Task: estimate the DFT-r2SCAN result for Cu2HfIn (Fm-3m).
Answer: phonon energy at 50% accumulation of the 77 K electrical resistivity 9.8 meV

Task: estimate the r2SCAN + SOC result for Cu2CdSiSe2S2 (Fmm2) (remark: The undoped crystal's own electrons and holes change the coefficient by 10 μV/K or more up to 10¹⁸ per cm³ at 900 K, and the second set's often at heavier doping and lower temperature too. Those values hang on the gap, and on giving electrons and holes the same relaxation time. r2SCAN usually makes a gap too narrow. HSE06 gives these bands a gap of 1.86 eV).
Answer: ni at 600 K 1.1e+15 per cm³ and ni at 900 K 8.4e+16 per cm³